Q: What does HSE give for rhombohedral SrNiCuGa (R3m)?
A: The average DOS within approximately ±0.4 eV of the Fermi level is 0.443 states/eV per atom.

Task: estimate the vdW-DF-cx result for D022 NbAl<sub>3</sub>(100) surface (5.7 Å thick layer) (remark: doubtful: it includes the strain energy of another functional's geometry).
Answer: surface formation energy 2.37 J/m^2

Q: What does r²SCAN give for Fe5Co5PtNi (Imm2)?
A: The unit cell dimension a is 3.996 Å, the lattice constant b is 4.001 Å and the lattice constant c is 17.65 Å.

Task: estimate the HSE result for Al substituting for B in LaCoBN (P4/nmm) (1 in 8).
Answer: average DOS within approximately ±0.4 eV of the Fermi level 0.113 states/eV per atom